According to CCSD(T)//ωB97X-D3(BJ), the gas-phase dissociative ionization e⁻ + IrMeCl2 → IrCl2⁺ + CH3 + 2 e⁻ (remark: not checked against measurements) has a thermochemical threshold energy at 0 K of 12.33 eV.